Calculated properties

- AsP (P3m1): r²SCAN+D3(BJ) cell parameter a 3.437 Å, unit cell dimension c 4.441 Å, ρ 3.870 g/cm³, average nearest-neighbor distance ⟨dNN⟩ 2.369 Å, mean interlayer d-spacing 4.441 Å